First-principles data

Calculations on the (110) surface of Ta2VFe (P4/mmm) (6.5 Å film) with PBEsol+SOC yield a work function φ of 4.64 eV.

With HISS, we obtain for SrAuZn3 intermetallic (I4mm) a calculated energy gap of 0.00 eV.

With DFT-LDA, we obtain for V_Cl^{0} (site 1 of 2) in potassium sodium yttrium chloride (KNa2YCl6) (R3) (30-atom supercell) a net μ_spin per cell of 1 μB and a maximum site-projected spin moment of 0.222 μB.

Calculations on V_Sn^{0} (next to 3 S) in Sn2SSe (R3m) (28-site supercell, all Δμ = 0 relative to the elemental phases) with PET-MAD-S 1.6 (machine-learned potential) (remark: doubtful: it includes the strain energy of another functional's geometry) yield an energy of formation of 0.65 eV.

With MACE-MPA-0 (machine-learned potential), we obtain for TiIrPt intermetallic (P6_3/mmc) a mean atomic volume of 15.1 Å3/atom.

With HSEsol, we obtain for a (101) film of RhSn2 (about 11 Å thick) a density of electronic states g(E) within roughly 0.2 eV on either side of the Fermi level of 0.449 states/eV per atom.

With HSE, we obtain for Ga4AlAs4Sb(11-20) surface (R3m) (6.1 Å thick film) a calculated smallest valence-to-conduction band gap at the same k-point of 0.888 eV.

Calculations on the (100) surface of cobalt nickel indium antimonide (CoNiInSb) (P2_1) (14.6 Å thick film) with HSE12s+SOC yield a density of electronic states g(E) within roughly 0.2 eV on either side of the Fermi level of 0.325 states/eV per atom.

With r2SCAN+SOC, we obtain for B4PAsSb2(11-20) surface (R3m) (7.0 Å thick film) (remark: doubtful: it includes the strain energy of another functional's geometry) an E_surf of 1.21 J m⁻².

With DFT-LDA, we obtain for Pb2Cd2Sn4TeS7 (Cm) a calculated energy gap of 0.00 eV.

With r²SCAN, we obtain for the (100) surface of hafnium selenide (Hf4Se) (I-42d) (12.4 Å thick film) a density of electronic states g(E) within roughly 0.2 eV on either side of the Fermi level of 0.675 states/eV per atom.

Calculations on Rh_Cu^{0} in Rh4CuZn3 intermetallic (I4/mmm) (32-site supercell, all Δμ = 0 relative to the elemental phases) with SOGGA (remark: doubtful: it includes the strain energy of another functional's geometry) yield an energy of formation of 0.04 eV.

With OFR2, we obtain for S_P in WPO5 (C2/c) (site fraction 1/4) (remark: doubtful: it includes the strain energy of another functional's geometry) a substitution energy of 4.89 eV.

Calculations on SrCuTeO6 (P312) with r²SCAN yield a density of electronic states g(E) within roughly 0.4 eV on either side of the Fermi level of 0.286 states/eV per atom, a spin polarization around the Fermi energy of 92.15 % and a maximum site-projected spin moment of 0.543 μB.

With MACE-MPA-0 (machine-learned potential), we obtain for Zr4AgZn (P4/mmm) a bulk modulus B of 101 GPa.

With HISS, we obtain for Se_Br in cesium scandium cadmium bromide (CsScCdBr6) (P312) (site fraction 1/18) a calculated E_LUMO − E_HOMO of 2.313 eV, a net μ_spin per cell of 1 μB and a maximum site-projected spin moment of 0.670 μB.

With HSE, we obtain for ScTi3Co8 intermetallic (R3m) (remark: doubtful: it includes the strain energy of another functional's geometry) an enthalpy of formation of 0.28 eV/atom.

Calculations on wolframite-type GaNbO4 with DFT-LDA (remark: doubtful: it includes the strain energy of another functional's geometry) yield an enthalpy of formation of -2.71 eV/atom.

With SevenNet-l3i5 (machine-learned potential), we obtain for LaAgZn2 (Pnma) a mean atomic volume of 21.6 Å3/atom.

With PET-OMat-S (machine-learned potential), we obtain for the (001) surface of LaNiAu2 (Cmcm) (11.2 Å film) an E_surf of 1.04 J m⁻².

Calculations on TaNiRh intermetallic (C2) with GGA-PBEsol (remark: doubtful: the cell and its end members may not have kept one structure) yield a mixing energy relative to TaRh2 and TaNi2 in the Immm structure of -29.29 meV atom⁻¹.

Calculations on Y3Ru2Al9 (Immm) with sX-LDA yield a density of electronic states g(E) within roughly 0.4 eV on either side of the Fermi level of 0.362 states/eV per atom.

Calculations on Rb_Cs^{0} in cesium rubidium hydride (CsRbH2) (P4/mmm) (32-site supercell, all Δμ = 0 relative to the elemental phases) with MACE-MPA-0 (machine-learned potential) yield an energy of formation of 0.07 eV.

Calculations on V_Au^{0} in rubidium copper gold chloride (Rb2CuAuCl6) (I4/mmm) (40-atom supercell) with r2SCAN+D4 yield a net μ_spin per cell of 1 μB and a maximum site-projected spin moment of 0.430 μB.

Calculations on Li2ZnGeO4 (Pmn2_1) with HSE yield a mean atomic volume of 10.8 Å3/atom.

Calculations on H_N (site 1 of 3) in hafnium niobium nitride (HfNb2N3) (P-6m2) (site fraction 1/24) with r2SCAN+D3(BJ)-ATM yield a substitution energy of 3.28 eV.

With rev-vdW-DF2, we obtain for strontium platinum aluminum silicide (Sr2Pt4AlSi3) (P-4m2) a density of electronic states g(E) within roughly 0.4 eV on either side of the Fermi level of 0.534 states/eV per atom.

Calculations on a (100)-oriented film of TlHBr2 (film thickness ~7 Å, plane indexed on the ordered lattice) with BEEF-vdW yield an IP of 6.29 eV.

With r2SCAN+rVV10, we obtain for Pb_Ga in chalcopyrite AgGaS2 (site fraction 1/16) a calculated largest eigenvalue gap in the neighborhood of the Fermi level of 0.693 eV and a calculated E_LUMO − E_HOMO of 0.117 eV. In experiments on undoped AgGaS2 (chalcopyrite, I-42d), the band gap is 2.63 eV (direct).

With r²SCAN, we obtain for B_Si in wurtzite-kesterite Cu2ZnSiS4 (site fraction 1/4) a length of lattice vector a of 6.074 Å, a lattice constant b of 6.313 Å, a lattice constant c of 9.499 Å, a mean dopant–neighbour distance over the 4 closest atoms of 1.955 Å and a change in average atomic volume of -2.386 %.

Calculations on the (110) surface of Ca5Mg (P4/mmm) (8.4 Å film) with r²SCAN yield a density of electronic states g(E) within roughly 0.2 eV on either side of the Fermi level of 1.056 states/eV per atom.

Calculations on La4Y2C3Se3 (C2/m) with vdW-DF3-opt1 yield an enthalpy of formation of -1.12 eV/atom.